Calculations on Rb2Pt4SeS5 (Cm) with DFT-HSE06 yield a calculated energy band gap of 2.1 eV.
Calculations on monoclinic ZrTiSiGe (Pm, no. 6) with PET-OMat-S (machine-learned potential) yield an atomic volume of 17 A^3/atom.
Calculations on Ag2ZnAlTe4 (C2) with DFT-r2SCAN yield a DOS within ~0.4 eV of EF of 0.516 states/eV per atom.
With DFT-PBEsol, we obtain for the (101) surface plane of tetragonal Y5RhPd4 (P4/mmm, no. 123) (t_film = 6.8 Å) a surface energy γ of 1.5 J/m2.